{"compound": "Ti4Ta4W3", "space_group": "C2/m", "method": "DFT-HSE06", "remark": "doubtful: it includes the strain energy of another functional's geometry", "ΔE_f [eV atom⁻¹]": 0.00}
{"compound": "orthorhombic In₅P₃S₃", "space_group": "Pmm2, #25", "method": "DFT-HSE06", "ΔE_f [eV atom⁻¹]": -0.46}
{"compound": "tetragonal Cs₂TeI₄", "space_group": "I4/mmm, #139", "method": "PBEsol+D3(BJ)", "remark": "doubtful: it includes the strain energy of another functional's geometry", "ΔE_f [eV atom⁻¹]": -1.25}
{"compound": "rhombohedral ZnMnSc₆N₂", "space_group": "R32, #155", "method": "DFT-HSE06", "remark": "doubtful: it includes the strain energy of another functional's geometry", "ΔE_f [eV atom⁻¹]": -0.94}